DFT results

| Crystal | Space group | Method | R(450 nm) [%] | R(550 nm) [%] | R(633 nm) [%] | R(650 nm) [%] |
|---|---|---|---|---|---|---|
| intermetallic Pd₄Pt₄Zn | I4/mmm, no. 139 | r2SCAN | 63 | 69 | 72 | 72 |
| intermetallic GaAl₂ | Fddd, no. 70 | r2SCAN | 92 | 92 | 91 | 91 |